Crystal	Symmetry	System	Functional	Remark	Result	experiment
Sc2NbPt9	P4/mmm	Er substituting for Sc, 1 in 4	GGA-PBEsol	-	spin polarization near the Fermi level -36.32 %; net spin magnetic moment per cell 2.81 μB; largest on-site spin moment 2.736 μB	-
NaBaSrO6At	F-43m	-	r2SCAN meta-GGA	-	formation energy -1.91 eV per atom	-
cubic Y₂O₃	Ia3̄	oxygen-site selenium, 1 out of 24	HSE06 hybrid DFT	-	calculated width of the largest electronic gap close to E_F 4.392 eV; calculated energy gap between occupied and unoccupied states 4.392 eV	undoped Y2O3 (Ia-3): band gap = 5.6 eV (approximate value)
HfVO₄	I4₁md	-	TPSS	-	density of electronic states g(E) within roughly 0.4 eV on either side of the Fermi level 0.362 states/eV per atom; spin polarization near the Fermi level 99.36 %; largest on-site spin moment 1.003 μB	-
Zn₇S₃Te₃Se	Cm	-	GGA-PBEsol	-	average electron effective mass 0.11 m₀	-
NaYTl₂Cl₆	R3̄	(112̄0) face, film thickness 15.0 Å	GGA-PBEsol	-	CBM depth below vacuum 3.25 eV	-
ScIrPtZn	F4̄3m	-	GGA-PBEsol	-	density of electronic states g(E) within roughly 0.4 eV on either side of the Fermi level 0.352 states/eV per atom	-
LaYNiCu	F4̄3m	-	r2SCAN meta-GGA	-	atomic volume 21.6 Å³ per atom	-
ZrCu₄Al	F4̄3m	aluminum-site cadmium, doped with 12.5% cadmium	r2SCAN meta-GGA	-	density of electronic states g(E) within roughly 0.4 eV on either side of the Fermi level 0.493 states/eV per atom	-
Al	-	(101̄1)-oriented slab, ~11 Å thick	BEEF-vdW	-	calculated energy band gap 0.00 eV	-
ordered HgS₀.₇₅Te₀.₂₅	Pmn2₁	-	r2SCAN meta-GGA	-	density 7.520 g/cm³; mean nearest-neighbor separation 2.604 Å; cell length a 8.600 Å; cell length b 7.463 Å; cell parameter along the c axis 7.061 Å; average distance d_avg from Te to the 4 nearest atoms 2.818 Å	-
La8P8Se7S	Pm	-	r2SCAN meta-GGA	-	density 5.404 g/cm³; mean nearest-neighbor separation 2.729 Å; cell length a 5.872 Å; cell length b 5.748 Å; cell parameter along the c axis 17.70 Å; conventional-cell β 90.02 °	-
Cs₃AuGe₄	Pmmn	-	SevenNet-0 (machine-learned potential)	-	formation energy -0.32 eV per atom	-
MgRh₄Zn₂Ge	P4/mmm	zinc-site nickel (site 2 of 2), 1 out of 8	GGA-PBEsol	-	energy of substitution 1.37 eV	-
BaFeTeO₆	P312	(112̄0) face, film thickness 5.1 Å	r2SCAN meta-GGA	-	ionization energy 6.95 eV	-
La₂CoAlO₆	R3̄	(112̄0) face, film thickness 10.7 Å	GGA-PBEsol	-	calculated energy band gap 0.39 eV	-
HgZn2Te3	Cc	-	HSE06 hybrid DFT	-	calculated width of the largest electronic gap close to E_F 1.378 eV; calculated energy gap between occupied and unoccupied states 1.378 eV	-
Zr₅Ge₃O	P6₃/mcm	neutral zirconium monovacancy (8-fold site), 36-atom cell, chemical potentials of the pure elements	HSE06 hybrid DFT	doubtful: it includes the strain energy of another functional's geometry	ΔE_f 2.77 eV	-
Ta3Nb4Rh	P4/mmm	(110) surface, 4.6 Å film	HISS	doubtful: it includes the strain energy of another functional's geometry	E_surf 2.56 J/m^2	-
MgHN	Ama2	(110) face, film thickness 8.8 Å	HISS	-	calculated energy band gap 3.94 eV	-
MoPt₂	Immm	(100) face, film thickness 5.5 Å	HSEsol+SOC	-	density of electronic states g(E) within roughly 0.2 eV on either side of the Fermi level 0.361 states/eV per atom	-
CoNi₃Cu₄	P4̄m2	cobalt-site manganese, 1 out of 4	GGA-PBEsol	-	density of electronic states g(E) within roughly 0.4 eV on either side of the Fermi level 0.967 states/eV per atom; spin polarization near the Fermi level -45.20 %; net spin magnetic moment per cell 12.66 μB; largest on-site spin moment 3.324 μB	-
ordered W₀.₁Mo₀.₉	P4/mmm	(110) face, film thickness 8.9 Å	r2SCAN+SOC	-	work function φ 4.64 eV	-
Nb₈Ir	Fmmm	(001) face, film thickness 13.7 Å	GGA-PBEsol	-	E_surf 2.66 J/m^2	-